DFT results

According to PET-OMat-S (machine-learned potential), a neutral Au vacancy (site 5 of 5) in intermetallic PdAu12Ag3 (P4/mmm) (vs. pure elements, 32 atoms/cell) has an E_f of 0.53 eV.
According to DFT (r2SCAN), neutral interstitial P in rubidium gallium phosphide RbGaP (C2/m) (vs. pure elements, 36 atoms/cell) has an E_f of 1.33 eV.
According to DFT (PBEsol), neutral Ir on the Si site (next to 3 Ir) in calcium iridium silicide Ca3Ir2Si4 (C2/m) (vs. pure elements, 27 atoms/cell) has an E_f of 2.18 eV.
At the DFT (r2SCAN) level, a neutral Ge vacancy (next to 5 Ge, 1 Hf, 1 Ti and 3 W) in hafnium titanium tungsten germanide HfTiWGe6 (P2) (vs. pure elements, 36 atoms/cell) shows an E_f of 1.23 eV.
According to hybrid DFT (HSE06), neutral Pd on the Ca site in intermetallic CaYRhPd (F-43m) (vs. pure elements, 32 atoms/cell) (remark: doubtful: it includes the strain energy of another functional's geometry) has an E_f of 0.36 eV.
According to DFT (r2SCAN), a neutral Te vacancy (site 2 of 4) in TiMo3Te8 (Pmm2) (24-atom cell, from the pure elements) (remark: doubtful: it includes the strain energy of another functional's geometry) has an E_f of 2.95 eV.
According to DFT (PBEsol), neutral Nb on the Mo site (site 4 of 4) in intermetallic NbMo15 (Pm-3m) (32-atom simulation cell, Nb-rich chemical potentials) has an E_f of -0.36 eV.
At the DFT (LDA) level, a neutral O vacancy (site 1 of 2) in sodium cobalt nickel oxide NaCoNi2O6 (C2/m) (vs. pure elements, 30 atoms/cell) (remark: doubtful: it includes the strain energy of another functional's geometry) shows an E_f of 2.58 eV.
According to DFT (PBEsol), a neutral Sc vacancy (site 2 of 2) in Sc2PbZrO6 (R3) (70-atom cell, from the pure elements) has an E_f of 10.08 eV.
At the hybrid DFT (HSE06) level, a neutral La vacancy (site 1 of 2) in intermetallic LaZnAl (Imm2) (vs. pure elements, 24 atoms/cell) (remark: doubtful: it includes the strain energy of another functional's geometry) shows an E_f of 2.84 eV.
According to PET-OMat-S (machine-learned potential), a neutral Nb vacancy (14-fold site) in Nb5B2As (Fmmm) (32-atom cell, from the pure elements) has an E_f of 2.62 eV.
At the hybrid DFT (HSE06) level, neutral C on the Ge site (site 4 of 4) in ordered Sn0.5Ge3.5C (I-4m2) (vs. pure elements, 50 atoms/cell) (remark: doubtful: it includes the strain energy of another functional's geometry) shows an E_f of 0.19 eV.
According to DFT (r2SCAN), a neutral La vacancy in lanthanum cobalt palladium carbide La2CoPdC (P4/mmm) (vs. pure elements, 30 atoms/cell) has an E_f of 2.91 eV.
According to AM05, a neutral Ba vacancy (8-fold site) in Ba2SiS4 (barium orthothiosilicate) (P21/m) (vs. pure elements, 28 atoms/cell) (remark: doubtful: it includes the strain energy of another functional's geometry) has an E_f of 7.07 eV.
According to DFT (r2SCAN), neutral In on the Al site in In3AlN3As (Pm) (vs. pure elements, 32 atoms/cell) has an E_f of 2.20 eV.
At the DFT (LDA) level, a neutral Ni vacancy in MgRuNiGa (F-43m) (32-atom cell, from the pure elements) (remark: doubtful: it includes the strain energy of another functional's geometry) shows an E_f of 1.21 eV.